We ran DFT (r2SCAN) on a free-standing 1.17 nm thick (001) film of TaAs in I41md (8 atomic layers, unlike faces with the top one Ta-terminated, with 8.4 H atoms/nm² adsorbed in an ordered layer on the top face) (remark: not checked against measurements; for the clean film: magnetic here, unlike the bulk, perhaps spuriously) and found that its [E(slab + n H) − E(slab) − (n/2) E(H₂)]/n without ZPE is -0.95 eV.

When Mo randomly substituted for Ta in Ta in Im3̄m, no. 229 (concentration of 3.0 per 100 host sites, no thermal vibrations, isotropic average) is calculated with LDA + Kubo-Greenwood on PBEsol geometries (remark: spin-orbit coupling, which is left out, would probably raise it), the residual electrical resistivity is 2.5 micro-ohm cm and the residual resistivity per unit defect concentration is 0.83 μΩ cm per % of sites.

We ran DFT (PBEsol) on AlAs in F4̄3m, no. 216 (compressive loading in the [110] direction, uniaxial stress state) and found that its true stress in compression at 0.8% strain is 0.85 GPa, its true stress in compression at 2% strain is 2.20 GPa, its true stress in compression at 4% strain is 4.61 GPa, its true stress in compression at 6% strain is 7.25 GPa, its true stress in compression at 8% strain is 10.1 GPa and its true stress in compression at 10% strain is 13.3 GPa.

We ran RPBE on the complex formed by P at the Se position and the W vacancy in 2H-WSe₂ (2H polytype, at the measured lattice, charge -1, Cs symmetry, local vibrational mode: the 2nd highest of 2) (remark: the ground state's spin is unsure) and found that its vibrational frequency in the harmonic approximation is 315 cm^-1.

We ran r2SCAN+rVV10//rev-vdW-DF2 on MoOCl₄* on N(CH₃)₂-precovered Si-terminated t-MoSi₂(112) (3.2 N(CH₃)₂ per nm²) (cell cross-section 1.24 nm^2) (remark: the same calculation in rev-vdW-DF2 missed its lab check on clean surfaces; the surface itself rearranges; it may split as it lands) and found that its coverage-induced change in adsorption energy from the clean surface (positive if weaker) is 0.10 eV.

When one H2 molecule in a-Y₂O₃ is calculated with transition-state theory on r2SCAN on r2SCAN+rVV10 geometries (remark: not checked against measurements; a learned potential made the glass; for the intact gas, which may also react with the glass; uncertain by an order of magnitude or more; a real film may be far more permeable; in some cells counted from a lower form of the glass, or a lower path may be missing), the log₁₀[P/(mol m⁻¹ s⁻¹ Pa⁻¹)] for the dilute gas at 25 °C, 5-cell median is -43.5, the log₁₀[P/(mol m⁻¹ s⁻¹ Pa⁻¹)] for the dilute gas at 200 °C, 5-cell median is -32.5 and the log₁₀[P/(mol m⁻¹ s⁻¹ Pa⁻¹)] for the dilute gas at 400 °C, 5-cell median is -27.0.

When a surface Al atom (bonded to 3 O, and to Cl of the adsorbate; 0.3 Å above the adsorbate-free surface's top heavy atom) beside intact adsorbed WOCl4 on bare α-Al2O3(0001) (coverage 0.73 per nm²) is calculated with PBEsol ΔSCF on r2SCAN+rVV10 geometries (remark: its lab check passed, but had no case like this; partly dissociated, with a bond stretched by over 18%; its calibration, in a metal, may not carry over; at best metastable, as a reacted form is lower; a bond of the surface opens), the Al 2p3/2 core-level binding energy (CLBE, from the surface's pre-adsorption vacuum level, aligned to one measured peak) is 78.70 eV.

When interstitial H near the interface of nitrided SiO2 on Si0.75Ge0.25(110) strained to Si (0.5 Å inside a-SiO₂ from interface 1, coordinated by 1 N (q = +1) or 1 Si (q = -1)) is calculated with TASK (remark: one site in one model; the H stays a proton, with its electrons on the stack's own atoms; the same calculation in HSE06 missed its lab check), the effective Hubbard correlation energy U of the defect at charge 0 is -0.87 eV.

We ran ωB97M-V/C-PCM//B3LYP-D4 on the reaction of Si(NH₂)₃–N(CH₃)SiH₃ (model compound for SiCN) with HF and the H₃O⁺ ion that cleaves the Si–N linkage in water (associative reaction path, 1 M etchant as a preformed complex, 3 added explicit waters) (remark: this method missed its lab check) and found that its Gibbs free energy of the first intermediate (adduct) relative to the separated reactants at 25 °C is -51.8 kJ mol⁻¹, its Gibbs energy ΔG at 25 °C of transition state 2 (2 hydrogen transfers) referenced to infinitely separated reactants is -50.3 kJ mol⁻¹ and its free energy of adduct intermediate IM3 with respect to the isolated reactants at 25 °C is -95.7 kJ mol⁻¹.

We ran DFT (r2SCAN) on the (001) facet of BaTiO₃ in P4mm, no. 99 (tetragonal perovskite structure, 16.5 Å slab, with a stepped cut in a cell of 7.94 × 7.94 Å, on one of the slab's two faces, for the Ti atom 1.78 Å below the outermost atom) (remark: in r2SCAN the structure is unstable, or nearly so, even before it's strained; may depend on the slab's thickness) and found that its Bader charge is 2.26 e and its nearest Ti–O separation is 1.771 Å.

We ran rev-vdW-DF2 on the reaction HCOOH* → CHOH* + O* on Ru(0001) precovered with 11.8 F per nm² (1.02 nm² cell) and found that its O-C bond length in the transition state (breaking bond) is 1.58 Å, its magnitude of the TS imaginary frequency with the slab atoms held fixed is 332 cm^-1, its net adsorbate charge at the transition state from Bader analysis is -0.17 e and its ZPVE correction to the forward barrier height is -0.08 eV.

When the reaction In (adatom) + Sb (top layer) → In (top layer) + Sb (adatom) (an adatom's exchange into the top layer) on clean Si(001)-(2×1) surface with Sb as the topmost atomic layer (periodic surface cell, 2.36 nm²) is calculated with RPBE//r2SCAN+rVV10 (remark: not checked against measurements; its electronic state is in doubt), the backward barrier, largest climb from a minimum to a saddle is 0.22 eV.

When interstitial H in amorphous In-Ge oxide (In:Ge = 5:1) (mean over sites) is calculated with HSE06 (relaxed in HSE06) (remark: a learned potential made the glass; not checked against measurements; the RPA puts such levels lower in energy), the thermodynamic transition level (+1/-1) below E_C (only the hydride considered at q = -1) is -1.27 eV.

When the complex formed by Al at the Si position and Ga at the Si position in low quartz (SiO₂) (energetically preferred configuration in each charge state) is calculated with hybrid DFT (HSE06) (remark: the pair may not be bound; not checked against measurements), the double acceptor level (-/2-) above E_v is 3.38 eV, the rate of change with pressure of E_T − E_V for the (-1/-2) level is -18 meV/GPa and the d[E_C − ε(-1/-2)]/dP is 123 meV/GPa.

When the transformation of Ta(O)(OH)₂(OTa(O)(OH)₂) into Ta(O)(OH)₂(NH₂) and Ta(O)(OH)₃ by reaction with NH₃ under aqueous conditions (1 M undissociated species in pure water, implicit solvent only) is calculated with ωB97M-V/C-PCM//B3LYP-D4 (remark: checked against only a few measurements), the Gibbs free energy of reaction at 25 °C is 57.0 kJ mol⁻¹.

When Sn on Hf's site next to interstitial Li in monoclinic HfO2 in P21/c (net spin 0 μB at charge +1 and 1 μB at charge 0) is calculated with DD-r2SCAN (remark: one charge is never the lowest (negative U); the host also self-traps holes; from an extrapolated curve; such barriers missed their lab check, and real ones can be far lower), the Marcus activation energy for hole capture by the defect in charge state 0 is 2.43 eV.

When a freestanding Hf₀.₅Zr₀.₅O₂ membrane with (001) faces and 6 cation layers, derived from the tetragonal P42/nmc polymorph (indices based on a 3.6 × 3.6 × 5.2 Å unit cell, layered Hf/Zr ordering, 4 adsorbed H₂O per face, 26 Å² surface cell) is calculated with r2SCAN+rVV10 (remark: not checked against measurements; it may have no barrier to the lower form; some molecules are loosely bound and turn easily; sensitive to the arrangement of H; only metastable), the cation interlayer relaxation Δd_1,2 vs. bulk (counted from the higher-E_vac surface) is -0.2 %, the cation interlayer relaxation Δd_2,3 vs. bulk (counted from the higher-E_vac surface) is 0.0 %, the cation interlayer relaxation Δd_3,4 vs. bulk (counted from the higher-E_vac surface) is 0.0 %, the cation interlayer relaxation Δd_4,5 vs. bulk (counted from the higher-E_vac surface) is 0.0 % and the cation interlayer relaxation Δd_5,6 vs. bulk (counted from the higher-E_vac surface) is -0.2 %.

When the aqueous oxidation of the Si-H bond of Si(SiH3)2(OH)-H (a cluster model of silicon) by H2O2 with F⁻ (3 further explicit waters, etchant at 1 mol/L, its parts already together, multistep oxidation) is calculated with ωB97M-V/SMD//B3LYP-D4 (remark: this method missed its lab check), the maximum Gibbs energy rise from the reactants or any minimum to a later transition state at 25 °C is 94.6 kJ mol⁻¹ and the log10 of the per-bond transition state theory rate in s⁻¹ at 25 °C with 1 M preformed etchant complex is -3.8.

When an O atom (bonded to 2 In and 2 Zn; 3.94 Å from the defect) at an O vacancy (charge +2; the missing O was bonded to 2 In, 1 Ga and 1 Zn; nearest metals Zn at 2.3 Å, Ga at 2.3 Å, In at 2.4 Å, In at 2.4 Å and Zn at 3.7 Å) in InGaZnO₄ (amorphous, quench rate = 3 K/ps) is calculated with DFT (r2SCAN) (remark: such values missed their lab check; a learned potential made the glass), the electric quadrupole coupling constant C_Q of the O-17 nucleus is -1.40 MHz and the quadrupolar asymmetry parameter η_Q is 0.54.

When the reaction Ti(cyclo[CCHCHCHCH])(Cp)* → Ti(Cp)* + cyclo[CCHCHCHCH]* on Si/Ti-terminated C54-TiSi2(131) (axes a < b < c) is calculated with r2SCAN+rVV10//rev-vdW-DF2 (remark: this method puts whole depositions too far uphill; an adsorbate's ring lies on the surface, and has nearly left its metal), the reaction energy with each species adsorbed separately is -0.15 eV.

When an O atom (bonded to 3 In and 1 Ga at 1.95 to 2.20 Å) in a-InGaZnO (In:Ga:Zn = 4:1:1) (pristine, quenched model 5) is calculated with LAK on r2SCAN geometries (remark: such values missed their lab check; a learned potential made the glass), the electric quadrupole coupling constant C_Q of the O-17 nucleus is 2.69 MHz.

When N-on-O substitutional defect near the amorphous HfO₂/amorphous InGaZn₄O₇ heterointerface (mixed Ga/In/Zn coordination (1/1/2), 6.5 Å inside a-InGaZn₄O₇ from interface 2) is calculated with TASK (remark: one site in one model; includes a wider rearrangement of the stack; not converged with the cell's size; an unsure charge correction; the same calculation in HSE06 missed its lab check), the effective Hubbard correlation energy U of the defect at charge +4 is -0.54 eV, the effective Hubbard correlation energy U of the defect at charge +3 is 1.40 eV and the effective Hubbard correlation energy U of the defect at charge +2 is -0.75 eV.

When randomly placed Ru atoms on Ir sites in Ir in Fm-3m (5.8 per 100 lattice sites) is calculated with DFT (PBEsol), the minimum Ru–Ru nearest-neighbor distance is 2.67 Å, the minimum Ru–Ir nearest-neighbor distance is 2.67 Å and the minimum Ir–Ir nearest-neighbor distance is 2.67 Å.

When wurtzite ZnO with 8.33% Cd on the cation sublattice ((0001)-oriented film at +1% epitaxial strain, biaxial, one Zn₄₄Cd₄O₄₈ special quasirandom structure, uniform switching through the hexagonal layered (h-BN-type) phase) is calculated with DFT (LDA) (remark: the same calculation in r2SCAN+rVV10 missed its lab check; real films switch at far lower fields), the E_c,int from the path's maximum slope, forward direction is 24.9 MV/cm and the theoretical intrinsic coercivity from the steepest slope of the polarization-reversal path, backward is 24.9 MV/cm.

When the reaction HfCpCl3* + H* → HfCl3* + CpH* on Si-terminated HfSi(210) (axes b < c < a) is calculated with harmonic transition-state theory on rev-vdW-DF2 (remark: this method missed its lab check on barriers; only an estimate, as no saddle converged), the log10 of the forward rate constant in s⁻¹ at 200 °C, per site at unit coverages is -11.8, the log10 of the forward rate constant in s⁻¹ at 300 °C, per site at unit coverages is -7.5, the log10 of the forward rate constant in s⁻¹ at 400 °C, per site at unit coverages is -4.5 and the lg(k_rev/s⁻¹) at 300 °C, site-normalised, unit coverages is -2.2.

When RhF₆ + CH₃CH₂OH → Rh(CH₃CH₂O)F₅ + HF (gas-phase protonolysis) is calculated with PW6B95-D3(BJ)//ωB97X-D3(BJ) (remark: the same calculation in ωB97M-V missed its lab check on activation energies; spin-contaminated), the transition-state enthalpy at 298 K relative to the separated reactants, doublet path, step 1 of 2 is -90.7 kJ mol⁻¹.

When atomic boron adsorbed on the aluminum-terminated (110) surface of Al₃Ti (B at 1.4 at./nm², strongest binding site) is calculated with rev-vdW-DF2, the max. host atom displacement is 0.39 Å and the host-lattice strain energy is 0.41 eV.

When monoclinic (P21/c) Hf0.5Zr0.5O2 with La on 12.5% of the cation sites and W on 6.25% of the cation sites (stress-free, one quasi-random Hf13Zr13La4W2O64 cell) is calculated with DFT (PBEsol) (remark: not checked against measurements; the monoclinic phase is strongly distorted), the E − E_Pca2_1 is -34.6 meV per formula unit.

When the complex formed by B at the Al position and Hf at the Al position in wurtzite AlN in P6₃mc, no. 186 (charge 0, spin 1/2, about C1 symmetry, nucleus: Al with 4 N at 1.85 to 1.90 Å, 3.26 Å from the atom with the most spin) is calculated with hybrid DFT (HSE06) (remark: the isotropic part lacks core polarization), the ²⁷Al isotropic hyperfine coupling constant is 48.4 MHz and the b(²⁷Al) = (A_∥ − A_iso)/2 is 2.41 MHz.

When the aqueous oxidation of the Si-H bond of SiF3-H by peracetic acid with HF (3 additional explicit water molecules, 1 M preassociated etchant, stepwise oxidation) is calculated with PBE0-D3(BJ)/SMD//B3LYP-D4 (remark: this method missed its lab check), the relative free energy of the product complex (PC) at 25 °C, with the sum of the isolated reactants set to zero is -458.3 kJ mol⁻¹.

We ran HISS on an unsaturated bond on a Si atom bonded to three other Si atoms, close to the interface of HfO₂ on Si(001) (0.7 Å into the Si from interface 2, the lower (001) face of Si against HfO2, total charge 0, reaction: among the atoms of Si-H + HCl, a step that breaks Si-H, O-H and Hf-Cl and forms Si-Cl, Hf-Cl, Hf-H and H-H) (remark: one path at one site in one model; a more direct path may be much lower; not checked against measurements) and found that its ΔE‡ (forward) is 1.72 eV and its activation energy for the reverse reaction, E_a,r is 1.86 eV.

We ran r2SCAN+rVV10 on TiO₂ (anatase, 16 f.u.) with Bi on 1 of the Ti sites and 1 H in interstitial positions (lowest in energy of the configurations tested, no applied stress, space group Pm) (remark: not checked against measurements) and found that its Bi effective coordination number is 5.8, its largest bismuth shift from the ideal position is 0.08 Å, its largest oxygen shift from the ideal position is 0.61 Å, its avg. bond distance for H is 0.972 Å, its shortest bond distance involving hydrogen is 0.972 Å and its H effective coordination number is 1.